Formula  System  Method  Result
Cr-doped polar orthorhombic ZrO2 (Pca2₁) with Cr on 6.25% of cation sites and charge-compensating vacancies on 1.56% of O sites  stress-free, one quasi-random Zr30Cr2O63 cell  r2SCAN+rVV10  average transverse effective charge Z*T of Cr 3.43 e; average transverse effective charge Z*T of Zr 5.36 e; average transverse effective charge Z*T of O -2.66 e
monoclinic (P21/c) HfO2 with Cr on 12.5% of the cation sites and compensating vacancies on 3.12% of the O sites  stress-free, one quasi-random Hf28Cr4O62 cell  r2SCAN+rVV10  average transverse effective charge Z*T of Cr 3.31 e; average transverse effective charge Z*T of Hf 5.10 e; average transverse effective charge Z*T of O -2.52 e
O-deficient, Cr-doped monoclinic ZrO2 (P21/c), 12.5% of cation sites holding Cr and 3.12% of O sites empty for charge neutrality  stress-free, one quasi-random Zr28Cr4O62 cell  r2SCAN+rVV10  average transverse effective charge Z*T of Cr 3.33 e; average transverse effective charge Z*T of Zr 5.28 e; average transverse effective charge Z*T of O -2.60 e